Q: What does transition-state theory on ωB97M-V//r²SCAN+rVV10 give for the reaction MoOCl3* + H2 → MoHOCl2* + HCl on methylated amorphous SiO2 (a model of SiOCH), with 2.8 Si-CH3 and 1.4 OH per nm², carrying the product of O-H* + MoOCl4 → O-MoOCl3* + HCl (1.45 nm² cell, gas at 10 Pa) (remark: not checked against measurements; one patch of a glass that a learned potential made; the reference surface relaxed to a lower form; the slab may have a lower form)?
A: The log₁₀ of the net reaction rate per surface site (s⁻¹) at 150 °C, side reactions ignored is -12.4, the log₁₀ of the net reaction rate per surface site (s⁻¹) at 250 °C, side reactions ignored is -9.6, the log₁₀ of the net reaction rate per surface site (s⁻¹) at 350 °C, side reactions ignored is -7.6 and the log₁₀ of the net reaction rate per surface site (s⁻¹) at 450 °C, side reactions ignored is -6.2.

Task: estimate the transition-state theory on rev-vdW-DF2//r²SCAN+rVV10 result for the reaction N-H* + HfCl4 → N-HfCl3* + HCl at a full inhibitor layer of benzotriazole (bound by benzotriazole + NH2* → C6H4N3* + NH3; 3.4 per nm²), less one molecule per cell, on a-Si3N4 surface bearing 4.3 NH2 groups and 4.3 NH groups per nm² (1.16 nm² cell, gas at 10 Pa) (remark: not checked against measurements; from a constrained structure, not a true saddle; its edge-sharing tetrahedra may be unusually reactive; one patch of a glass that a learned potential made; the slab has a lower form; with estimated vibrations).
Answer: log₁₀ of the net reaction rate per surface site (s⁻¹) at 150 °C, side reactions ignored -3.3, log₁₀ of the net reaction rate per surface site (s⁻¹) at 250 °C, side reactions ignored -2.7 and log₁₀ of the net reaction rate per surface site (s⁻¹) at 350 °C, side reactions ignored -2.5

Task: estimate the transition-state theory on r²SCAN+rVV10 result for the reaction Hf(OtBu)4 → Hf(OtBu)3* + OtBu* (Hf(OtBu)4 = tetrakis(tert-butoxo)hafnium) at a full inhibitor layer of aniline (bound by aniline → C6H6N* + ½ H2; 1.9 per nm²) on clean ruthenium (0001) surface (1.57 nm² cell, gas at 10 Pa) (remark: not checked against measurements; the product can fall back, so it assumes a further step that takes 1 s; with estimated vibrations).
Answer: log₁₀ of the net reaction rate per surface site (s⁻¹) at 150 °C, side reactions ignored -5.4, log₁₀ of the net reaction rate per surface site (s⁻¹) at 250 °C, side reactions ignored -7.7 and log₁₀ of the net reaction rate per surface site (s⁻¹) at 350 °C, side reactions ignored -9.3

Task: estimate the transition-state theory on optB88-vdW//r²SCAN+rVV10 result for the reaction Mo(CO)6 → Mo(CO)5* + CO* at a full inhibitor layer of benzotriazole (bound by benzotriazole → C6H5N3*; 2.0 per nm²), less one molecule per cell, on clean tungsten (110) surface (1.48 nm² cell, gas at 10 Pa) (remark: not checked against measurements; an upper limit; other bonds change too; with estimated vibrations).
Answer: log₁₀ of the net reaction rate per surface site (s⁻¹) at 150 °C, side reactions ignored 4.2, log₁₀ of the net reaction rate per surface site (s⁻¹) at 250 °C, side reactions ignored 4.2 and log₁₀ of the net reaction rate per surface site (s⁻¹) at 350 °C, side reactions ignored 4.1

Q: What does transition-state theory on optB88-vdW//r²SCAN+rVV10 give for the reaction [C5H9O2]* + MoO2Cl2 → Cl* + [C5H9O2]MoO2Cl at a full inhibitor layer of pivalic acid (bound by tBuCOOH + OH* → C5H9O2* + H2O; 3.6 per nm²), less one molecule per cell, on a-Al2O3 with a surface OH coverage of 7.2 per nm² (1.11 nm² cell, gas at 10 Pa) (remark: not checked against measurements; from a constrained structure, not a true saddle; one patch of a glass that a learned potential made; the products lie above the transition state; the slab has a lower form; with estimated vibrations)?
A: The log₁₀ of the net reaction rate per surface site (s⁻¹) at 250 °C, side reactions ignored is -9.2, the log₁₀ of the net reaction rate per surface site (s⁻¹) at 400 °C, side reactions ignored is -7.2 and the log₁₀ of the net reaction rate per surface site (s⁻¹) at 550 °C, side reactions ignored is -5.9.